First-principles data

diffusion of Zr along the Σ11 (113)[1-10] symmetric tilt GB in fcc Rh
functional: DFT (r2SCAN)
remark: this method missed its lab check
segregation energy from the energetically most favorable site in bulk rhodium (negative if exothermic): -0.28 eV